DFT results

r2SCAN run on Hf3ZrC4 (Pm-3m) finished: electronic density of states near the Fermi level (within about 0.2 eV) = 0.105 states/eV per atom
LDA run on LaCu2Au (P4/mmm), on the lattice of LaPd2Au finished: electronic density of states near the Fermi level (within about 0.2 eV) = 0.620 states/eV per atom, avg. Fermi velocity vF = 4.586 10⁵ m/s
AM05 run on NbCuAl (P4/nmm) finished: electronic density of states near the Fermi level (within about 0.2 eV) = 0.561 states/eV per atom
OFR2 run on ScNi4Ag (F-43m), on the lattice of NdNi4Ag finished: electronic density of states near the Fermi level (within about 0.2 eV) = 1.175 states/eV per atom